[LAK on r²SCAN geometries] glassy InGaZnO4, In atom (bonded to 5 O and 1 H; to 6 O without the defect; 1.85 Å from the defect) at interstitial H (charge -1; as H on metal; nearest metals Zn at 1.7 Å, In at 1.8 Å, Ga at 2.9 Å, Zn at 3.0 Å and In at 3.2 Å) (remark: such values missed their lab check, which had only other elements; a learned potential made the glass; usually not the lowest form at this charge; includes a lasting rearrangement of the glass): QCC C_Q for In-115 = 98 MHz